Simulation summary

With SCAN, we obtain for B2 IrAl (Pm-3m) (at 7.5 GPa) a density of electronic states g(E) within roughly 0.2 eV on either side of the Fermi level of 0.199 states/eV per atom and a ⟨vF⟩ of 4.884 10⁵ m/s. With Stillinger-Weber (force field), we obtain for Hg3SSeTe (P3m1) a lowest optical-branch frequency at the BZ center (negative for an imaginary mode) of 21.19 1/cm. Calculations on orthorhombic NaLaZr₂O₆ (Imm2) with DFT (PBE) yield a density ρ of 5.311 g/cm3, a mean NN distance of 2.159 angstrom, a unit cell dimension a of 5.850 angstrom, a unit cell dimension b of 8.147 angstrom, a lattice parameter c of 5.777 angstrom and a shortest Zr–X distance (X any atom) of 2.088 angstrom. With DFT (PBE), we obtain for Hf2SiGe (Pmmm) a ΔEf of -0.45 eV per atom.